First-principles data

RPBE//rev-vdW-DF2 gives the reaction Rh(EtCp)(chd)* → Rh(EtCp)* + chd* on Rh(211) precovered with 11.2 H per nm² (1.78 nm² cell, chd: 1,3-cyclohexadiene) an apparent activation barrier, referenced to the gas-phase reactant of 0.54 eV and a change in transition-state energy from the clean surface, with both energies relative to the gas of 0.95 eV.

RPBE//rev-vdW-DF2 predicts that MoO2Cl2* dissociation to MoOCl2* + O* on Si/Mo(321) with 5.4 Si atoms/nm² (1.11 nm² surface supercell) has an apparent activation barrier, referenced to the gas-phase reactant of -1.57 eV and a change in transition-state energy from the clean surface, with both energies relative to the gas of 2.28 eV.

optB88-vdW//rev-vdW-DF2 gives the reaction HCOOH* → COOH* + H* on Ir(211) precovered with 1.6 (MeCp) per nm² (1.82 nm² cell) (remark: the same calculation in rev-vdW-DF2 missed its lab check on clean surfaces' barriers; any barrier to entering the layer is left out) an apparent activation barrier, referenced to the gas-phase reactant of -0.91 eV.

rev-vdW-DF2 predicts that SiH3N(C(CH3)(NCH(CH3)2))(CH(CH3)2)* → SiH2N(C(CH3)(NCH(CH3)2))(CH(CH3)2)* + H* on the Co/Si-terminated CoSi2(110) surface (remark: this method missed its lab check; it probably has a faster way to split) has an apparent activation barrier, referenced to the gas-phase reactant of -0.19 eV.

r²SCAN+rVV10//rev-vdW-DF2 gives the HCOOH* → HCOO* + H* step on ruthenium(10-15) carrying 1.2 preadsorbed 1,3-cyclohexadiene (chd) molecules per nm² (1.69 nm² cell, chd: 1,3-cyclohexadiene) (remark: the same calculation in rev-vdW-DF2 missed its lab check on clean surfaces' barriers; any barrier to entering the layer is left out) an apparent activation barrier, referenced to the gas-phase reactant of -0.94 eV.

optB88-vdW//rev-vdW-DF2 predicts that the reaction RuCp2* → Ru(Cp)* + (Cp)* on Al-terminated RuAl(100) precovered with 16.1 H per nm² (1.61 nm² surface supercell) (remark: the same calculation in rev-vdW-DF2 missed its lab check on clean surfaces' barriers; any barrier to entering the layer is left out; the saddle is mainly another motion than the bond's breaking) has an apparent activation barrier, referenced to the gas-phase reactant of -0.56 eV.

r²SCAN+rVV10//rev-vdW-DF2 gives the reaction CO2* → CO* + O* on Si-terminated tetragonal MoSi2(112) precovered with 9.7 CO per nm² (1.24 nm² surface supercell) (remark: the same calculation in rev-vdW-DF2 missed its lab check on clean surfaces' barriers; the layer has a lower arrangement that the search missed; the surface itself rearranges; the layer rearranges into a higher form than its reference, and a lower one may exist; may include a further rebuilding of the surface; the top lies below the separated reactants or products) an apparent activation barrier, referenced to the gas-phase reactant of -0.21 eV and a change in transition-state energy from the clean surface, with both energies relative to the gas of 0.01 eV.